gaseous GaMe3(PMe3), name: trimethyl(trimethylphosphine)gallium by ωB97M-V//ωB97X-D3(BJ) -> change in the cation's energy on relaxing from the neutral's geometry -1.09 eV
amorphous In-Ga-Zn oxide (In:Ga:Zn = 2:1:1), O atom (bonded to 3 In and 1 Ga; 2.94 Å from the defect) at an O vacancy (charge 0; the missing O was bonded to 2 In and 1 Ga; nearest metals In at 1.6 Å, In at 1.8 Å, In at 2.7 Å, Ga at 2.8 Å and Ga at 3.4 Å) by DFT (r2SCAN) (remark: such values missed their lab check; a learned potential made the glass) -> quadrupole coupling C_Q of ¹⁷O 3.94 MHz, field-gradient asymmetry η 0.18
O2 molecule at an interstitial site in amorphous InGaZnO with an In:Ga:Zn ratio of 1:1:4, mean of void-adjacent sites by DFT (r2SCAN) (remark: a learned potential made the glass; not checked against measurements, and a related check on crystals missed) -> effective correlation energy U 0.44 eV
gaseous Te(vinyl)Cl, name: chloro(vinyl)tellurium by r2SCAN-D4//ωB97X-D3(BJ) (remark: not checked against measurements) -> vertical ionization energy 8.07 eV, adiabatic ionization energy 8.05 eV, vertical electron affinity 0.69 eV, adiabatic electron affinity 1.76 eV, anion vertical detachment energy 2.64 eV
alpha-Al2O3, complex formed by the O self-interstitial and C at the Al position, charge +2, spin 1/2, about C1 symmetry, nucleus: O with 4 Al at 1.84 to 2.10 Å, 2.27 Å from the atom with the most spin by hybrid DFT (HSE06) -> principal ¹⁷O hyperfine value (smallest in size) -10.4 MHz, principal ¹⁷O hyperfine value (middle in size) -10.5 MHz, principal ¹⁷O hyperfine value (largest in size) -56.9 MHz, core-polarization part of the isotropic ¹⁷O hyperfine coupling 12.4 MHz
amorphous In-Ga-O with In:Ga = 1:5, O atom (bonded to 2 In and 2 Ga at 1.97 to 2.22 Å), melt-quench model no. 2, without defects by r2SCAN with semicore states (remark: such values missed their lab check; a learned potential made the glass) -> quadrupole coupling C_Q of ¹⁷O 1.77 MHz
w-AlN:Ga with Ga at 16.7% of cation sites, unstressed, one Al40Ga8N48 SQS, uniform polarity inversion across the flat-layer hexagonal state by DFT (r2SCAN) -> spontaneous polarization (half the charge switched along c) 135.1 μC/cm²
TS1 for In–P cleavage by HBr in the InP cluster model In(OH)2(H2O)-PH2 in aqueous solution, 3 further explicit waters, etchant at 1 mol/L, its parts already together, a path on which the metal first binds the new group; at this point: In-Br forms by B3LYP-D4/C-PCM -> In-P distance (bond to the leaving group) 2.494 Å, magnitude of the imaginary frequency 52 cm-1, In-Br distance (forming bond) 3.279 Å, angle between the forming bond and the bond to the leaving group 82 degrees
SiHCl2* → SiCl2* + H* on Rh(211) by harmonic transition-state theory on RPBE//rev-vdW-DF2 (remark: the saddle is mainly another motion than the bond's breaking) -> log10 of the forward rate constant in s⁻¹ (200 °C) 9.6, log10 of the forward rate constant in s⁻¹ (300 °C) 10.1, log10 of the forward rate constant in s⁻¹ (400 °C) 10.5, log10 of the backward rate constant in s⁻¹ (300 °C, per site at unit coverages) 3.3
pair of neutral Xe and Au atoms in vacuum, ΔE = E_pair − ΣE_atom, lowest electronic state identified by scalar-relativistic ωB97M-V (remark: not checked against measurements) -> interaction energy (2.6 Å apart) 0.252 eV, interaction energy (2.8 Å apart) 0.050 eV
Ce-doped β-Ga2O3 (C2/m, 8.33% of Ga sites substituted, 3.2×10²¹ cm⁻³), ordered neutral dopants, site CN = 6 (O neighbors), undoped-host lattice (r2SCAN), w/o SOC by LAK on r2SCAN geometries (remark: the same calculation in HSE06 missed its lab check; dopant states pin the Fermi level, so the carrier count is an estimate) -> rise of the absorption edge (undoped host with as many electrons in rigid bands) 0.486 eV, optical effective mass (undoped host with as many electrons in rigid bands) 0.340 m_e, unscreened plasma energy (undoped host with as many electrons in rigid bands) 1.01 eV
Zn-containing Σ = 17 (530)[001] symmetrical tilt boundary in BCC Mo, substitutional at Mo site, 1.15 solute atoms/nm² by DFT (r2SCAN) -> shortest Zn-Mo distance 2.50 Å, Bader charge of the Zn solute -0.35 e, expansion normal to the boundary, relative to the clean one -0.02 Å